1. Ni$_{2}$SnZr [#194], (10$\bar{1}$0) surface, 11.0 Å film: r2SCAN meta-GGA surface energy σ 2.24 J/m^2
2. SiTi$_{2}$ [#194], (11$\bar{2}$0) surface, 8.8 Å film: mBEEF (remark: doubtful: it includes the strain energy of another functional's geometry) surface energy σ 1.88 J/m^2
3. Ag$_{2}$Mg$_{3}$Rh [#123], (101) surface, 9.1 Å film: r2SCAN meta-GGA surface energy σ 1.32 J/m^2
4. AgAuCaIn [#216], (110) surface, 7.3 Å film: optB88-vdW (remark: doubtful: it includes the strain energy of another functional's geometry) surface energy σ 0.80 J/m^2
5. AlAsGaN [#31], (100) surface, 6.9 Å film: PET-MAD-S 1.6 (machine-learned potential) surface energy σ 0.73 J/m^2
6. Ca$_{6}$OSn$_{2}$ [#225], (111) surface, 16.9 Å film: SevenNet-l3i5+D3(BJ) (machine-learned potential) surface energy σ 0.63 J/m^2
7. Ag$_{2}$GaS$_{3}$ [#9], (010) surface, 6.0 Å film: r2SCAN meta-GGA surface energy σ 0.52 J/m^2
8. In$_{2}$Rh [#189], (10$\bar{1}$0) surface, 6.4 Å film: HSE06 hybrid DFT (remark: doubtful: it includes the strain energy of another functional's geometry) surface energy σ 1.11 J/m^2
9. MoNTa [#8], (010) surface, 7.3 Å film: DFT (PBEsol) surface energy σ 2.96 J/m^2
10. CdSbO2Cl [P21/m], (010) surface, 12.0 Å film: vdW-DF3-opt1 (remark: doubtful: it includes the strain energy of another functional's geometry) surface energy σ 0.62 J/m^2
11. SrAuAs [P63/mmc], (11-20) surface, 6.7 Å film: DFT (PBEsol) surface energy σ 0.90 J/m^2
12. BaBiHgRb [#216], (110) surface, 8.9 Å film: MACE-MPA-0+D3(BJ) (machine-learned potential) surface energy σ 0.42 J/m^2
13. CoFePt$_{2}$ [#47], (110) surface, 8.7 Å film: DFT (PBEsol) surface energy σ 2.04 J/m^2
14. CaGaIr$_{2}$Y [#44], (010) surface, 8.6 Å film: DFT (PBEsol) surface energy σ 1.60 J/m^2
15. TaTiW$_{2}$ [#216], (110) surface, 4.5 Å film: HSE12s+SOC (remark: doubtful: it includes the strain energy of another functional's geometry) surface energy σ 2.88 J/m^2
16. LaAuSn [F-43m], (110) surface, 7.3 Å film: DFT-LDA (remark: doubtful: it includes the strain energy of another functional's geometry) surface energy σ 1.31 J/m^2
17. Co$_{4}$FeNi$_{4}$ [#139], (001) surface, 3.5 Å film: EAM (force field) surface energy σ 1.99 J/m^2
18. V2FeGa [Ama2], (110) surface, 9.3 Å film: DFT (PBEsol) surface energy σ 2.74 J/m^2
19. CdMg$_{2}$S$_{2}$Se [#36], (010) surface, 3.6 Å film: HSE06 hybrid DFT surface energy σ 0.36 J/m^2
20. Fe$_{5}$GaTi$_{4}$ [#123], (110) surface, 6.2 Å film: DFT (PBEsol) surface energy σ 2.69 J/m^2
21. β-zirconium monosilicide, (100) surface, 7.5 Å film: PET-MAD-S 1.6 (machine-learned potential) surface energy σ 2.41 J/m^2
22. HfNiY [#129], (100) surface, 13.3 Å film: DFT (PBEsol) surface energy σ 1.69 J/m^2
23. double perovskite Ca$_{2}$FeO$_{6}$Os, (010) surface, 11.0 Å film: PET-OMat-S (machine-learned potential) surface energy σ 1.16 J/m^2
24. CaIrY [#216], (110) surface, 16.6 Å film: optB86b-vdW (remark: doubtful: it includes the strain energy of another functional's geometry) surface energy σ 1.08 J/m^2